{"compound": "FeSb2O6", "space_group": "P42/mnm", "method": "r2SCAN+U", "average on-site force constant of Fe [N/m]": 190, "average on-site force constant of Sb [N/m]": 537, "average on-site force constant of O [N/m]": 238}